Computed values

According to vdW-DF3-opt2, SiTe (silicon monotelluride) [R3m, no. 160] has a ρ of 5.17 g/cm³ and a decomposition energy ΔE_d (compound minus competing phases) of 179 meV/atom.
According to DFT (r2SCAN), Tc6Co5Ga [Pmma, no. 51] has a ρ of 10.45 g/cm³, a decomposition energy ΔE_d (compound minus competing phases) of 95 meV/atom, an atomization energy per atom of 5.30 eV/atom and a D(E_F) of 0.75 per eV per atom.
At the DFT (r2SCAN) level, Ca7Al3N2 [Cmmm, no. 65] shows a ρ of 2.26 g/cm³, a decomposition energy ΔE_d (compound minus competing phases) of 27 meV/atom, an atomization energy per atom of 3.50 eV/atom and a D(E_F) of 0.46 per eV per atom.
According to DFT (r2SCAN), MoCr7 [R-3m, no. 166] (spin polarisation off) has a ρ of 8.01 g/cm³, an atomization energy per atom of 3.47 eV/atom and a D(E_F) of 0.623 per eV per atom.
According to DFT (r2SCAN), Fe2Be3B [R-3m] has a ρ of 5.12 g/cm³, a decomposition energy ΔE_d (compound minus competing phases) of 13 meV/atom, an atomization energy per atom of 4.72 eV/atom and a D(E_F) of 0.27 per eV per atom.
According to r2SCAN+rVV10, YSb3Te6 [P2_1/m, no. 11] has a ρ of 6.05 g/cm³, a decomposition energy ΔE_d (compound minus competing phases) of 37 meV/atom and an atomization energy per atom of 3.24 eV/atom.
According to r2SCANh, Pb15Tm8GeSb8O48 [P1, no. 1] has a ρ of 9.28 g/cm³ and a decomposition energy ΔE_d (compound minus competing phases) of 46 meV/atom.
According to revTPSS, Nb6IrGa [Pm-3, no. 200] has a ρ of 10.10 g/cm³ and a D(E_F) of 0.95 per eV per atom.
At the DFT (r2SCAN) level, fcc actinium shows a ρ of 8.15 g/cm³, an atomization energy per atom of 3.52 eV/atom and a D(E_F) of 1.912 per eV per atom. In experiments on Ac (fcc, Fm-3m), the density is 10.07 g/cm³ (298 K, X-ray).
At the vdW-DF-cx level, CrSe2 (chromium diselenide) [P-3m1, no. 164] shows a ρ of 5.99 g/cm³, a decomposition energy ΔE_d (compound minus competing phases) of 44 meV/atom and a D(E_F) of 0.26 per eV per atom.
At the DFT (r2SCAN) level, Ba4PtTi3O12 [R-3m, no. 166] shows a ρ of 6.61 g/cm³, a decomposition energy ΔE_d (compound minus competing phases) of 3 meV/atom and an atomization energy per atom of 6.09 eV/atom.
At the r2SCAN+rVV10 level, NbBr4Cl [P-1, no. 2] shows a ρ of 4.15 g/cm³, a decomposition energy ΔE_d (compound minus competing phases) of 3 meV/atom and an atomization energy per atom of 3.45 eV/atom.